| crystal | system | functional | remark | Gibbs energy of the reactant complex relative to the separated reactants (25 °C) [kJ/mol] | Gibbs energy of the transition state relative to the separated reactants (Ge-O forms, H-O forms, Ge-H breaks, O-O breaks and H transfer, 25 °C) [kJ/mol] | Gibbs energy of the product complex relative to the separated reactants (25 °C) [kJ/mol] |
|---|---|---|---|---|---|---|
| aqueous H₂O₂–NH₃ oxidation of the Ge–H bond of Ge(GeH₃)₃–H as a molecular model of germanium | +3 explicit H2O, [preassociated etchant] = 1 M, one-step oxidation | r2SCAN-D4/SMD//B3LYP-D4 | this method missed its lab check | 24.9 | 86.4 | -326.1 |